First-principles data

orthorhombic WNb (Cmmm)
functional: DFT (PBEsol)
density of states within about 0.2 eV of the Fermi level: 0.612 states/eV per atom
mean Fermi velocity: 7.636 10⁵ m/s
Drude plasma energy (mean over directions): 8.177 eV
resistivity times mean free path, ρλ (mean over directions): 6.713 10⁻¹⁶ Ω m²